First-principles data

reaction Ti(N(CH3)2)2Cl2(g) + 4 Si2H6(g) → TiSi2(s) + 2 CH3NCH2(g) + 2 SiH3Cl(g) + 2 H2(g) + 4 SiH4(g) | r2SCAN+rVV10//rev-vdW-DF2 (remark: this method missed its lab check, putting depositions too far uphill) | electronic energy change of the reaction, ΔE: 2.56 eV | Gibbs free energy of reaction at 200 °C and 1 bar partial pressure of each gas: -0.61 eV | Gibbs free energy of reaction at 300 °C and 1 bar partial pressure of each gas: -1.17 eV | Gibbs free energy of reaction at 400 °C and 1 bar partial pressure of each gas: -1.72 eV
reaction Al(CH3CH(CH2)CH3)3(g) + 1/3 [CuCl]3(g) → Cu(s) + Al(CH3CH(CH2)CH3)2Cl(g) + CH3C(CH2)CH3(g) + 1/2 H2(g) | optB88-vdW//rev-vdW-DF2 (remark: this method missed its lab check, putting depositions too far uphill) | electronic energy change of the reaction, ΔE: -0.71 eV | Gibbs free energy of reaction at 200 °C and 1 bar partial pressure of each gas: -1.68 eV | Gibbs free energy of reaction at 300 °C and 1 bar partial pressure of each gas: -1.85 eV | Gibbs free energy of reaction at 400 °C and 1 bar partial pressure of each gas: -2.03 eV
reaction Cu(hfac)(vtms)(g) + 2 Al(CH3CH(CH2)CH3)3(g) → CuAl2(s) + vtms(g) + 19/8 CH3C(CH2)CH3(g) + 13/2 CH2CCH2(g) + 2 H2O(g) + 6 HF(g), hfac: hexafluoroacetylacetonate, vtms: vinyltrimethylsilane, SiC5H12 | optB88-vdW//rev-vdW-DF2 (remark: this method missed its lab check, putting depositions too far uphill) | electronic energy change of the reaction, ΔE: 12.82 eV | Gibbs free energy of reaction at 200 °C and 1 bar partial pressure of each gas: 0.26 eV | Gibbs free energy of reaction at 300 °C and 1 bar partial pressure of each gas: -2.10 eV | Gibbs free energy of reaction at 400 °C and 1 bar partial pressure of each gas: -4.45 eV
reaction MoH2Cp2(g) + 3 SiH2I2(g) → MoSi2(s) + SiI2(g) + 5 C2H2(g) + 2 H2(g) + 4 HI(g) | rev-vdW-DF2 (remark: this method missed its lab check, putting depositions too far uphill) | electronic energy change of the reaction, ΔE: 12.83 eV | Gibbs free energy of reaction at 200 °C and 1 bar partial pressure of each gas: 6.49 eV | Gibbs free energy of reaction at 300 °C and 1 bar partial pressure of each gas: 5.32 eV | Gibbs free energy of reaction at 400 °C and 1 bar partial pressure of each gas: 4.14 eV
reaction Ru(CO)5(g) + Al(CH3)3(g) → RuAl(s) + 3/2 C2H6(g) + 5 CO(g) | RPBE//rev-vdW-DF2 (remark: this method missed its lab check, putting depositions too far uphill) | electronic energy change of the reaction, ΔE: 1.04 eV | Gibbs free energy of reaction at 200 °C and 1 bar partial pressure of each gas: -1.70 eV | Gibbs free energy of reaction at 300 °C and 1 bar partial pressure of each gas: -2.24 eV | Gibbs free energy of reaction at 400 °C and 1 bar partial pressure of each gas: -2.77 eV
the reaction Co(CH2CHCH2)(CO)3(g) + 1/2 CH3CH2OH(g) → Co(s) + 3/2 CH2CCH2(g) + 1/2 CH3CHO(g) + 3/2 CO2(g) | r2SCAN+rVV10//rev-vdW-DF2 (remark: this method missed its lab check, putting depositions too far uphill) | electronic energy change of the reaction, ΔE: 1.38 eV | Gibbs free energy of reaction at 200 °C and 1 bar partial pressure of each gas: -0.07 eV | Gibbs free energy of reaction at 300 °C and 1 bar partial pressure of each gas: -0.34 eV | Gibbs free energy of reaction at 400 °C and 1 bar partial pressure of each gas: -0.60 eV
reaction 13 Al(CH3CH(CH2)CH3)3(g) + 2 IrF6(g) → Ir2Al9(s) + 4 AlF3(g) + 39 CH3C(CH2)CH3(g) + 39/2 H2(g) | rev-vdW-DF2 (remark: this method missed its lab check, putting depositions too far uphill) | electronic energy change of the reaction, ΔE: -5.59 eV | Gibbs free energy of reaction at 200 °C and 1 bar partial pressure of each gas: -44.72 eV | Gibbs free energy of reaction at 300 °C and 1 bar partial pressure of each gas: -51.68 eV | Gibbs free energy of reaction at 400 °C and 1 bar partial pressure of each gas: -58.66 eV
the reaction W((CH3)3CN)2(N(CH3)2)2(g) + 24 N2O(g) → W(s) + 12 CO2(g) + 15 H2(g) + 26 N2(g) | rev-vdW-DF2 (remark: this method missed its lab check, putting depositions too far uphill) | electronic energy change of the reaction, ΔE: -47.78 eV | Gibbs free energy of reaction at 200 °C and 1 bar partial pressure of each gas: -69.93 eV | Gibbs free energy of reaction at 300 °C and 1 bar partial pressure of each gas: -73.69 eV | Gibbs free energy of reaction at 400 °C and 1 bar partial pressure of each gas: -77.54 eV